First-principles data

r2SCAN+rVV10 run on one Ar atom on free-standing monolayer h-BN with a four-atom hole (one N and its three neighbours) whose 6 rim atoms each carry one H (remark: r2SCAN+rVV10 missed its lab check on the few such cases measured) finished: energy of the penetration transition state with respect to the free gas = 1.68 eV, physisorption binding energy Eb (negative for a bound state) = -0.128 eV, penetration barrier relative to the physisorption minimum = 1.81 eV
RPBE-D3(0) on r2SCAN+rVV10 geometries run on one molecule of N₂ on a freestanding graphene monolayer missing one six-membered ring, with one hydrogen atom on each of the 6 pore-edge atoms (remark: r2SCAN+rVV10 missed its lab check on the few such cases measured; partly strain, at r2SCAN+rVV10's lattice constant) finished: energy of the penetration transition state with respect to the free gas = 1.70 eV, penetration barrier relative to the physisorption minimum = 1.85 eV
rev-vdW-DF2 on r2SCAN+rVV10 geometries run on one N2 molecule on free-standing monolayer h-BN with a ten-atom hole (two fused rings) whose 8 rim atoms each carry one H, the relaxed defect's two sides differ, and one is called the upper (remark: r2SCAN+rVV10 missed its lab check on the few such cases measured; partly strain, at r2SCAN+rVV10's lattice constant) finished: energy of the penetration transition state with respect to the free gas = 0.151 eV, barrier to pass through the sheet from its physisorption well on the upper side = 0.26 eV
HSE06-D3(BJ) on r2SCAN+rVV10 geometries run on atomic Kr (one atom) on free-standing graphene with a single-ring hexavacancy lined by 6 O atoms in place of its rim carbons (remark: r2SCAN+rVV10 missed its lab check on the few such cases measured; partly strain, at r2SCAN+rVV10's lattice constant) finished: energy of the penetration transition state with respect to the free gas = 0.68 eV, penetration barrier relative to the physisorption minimum = 0.83 eV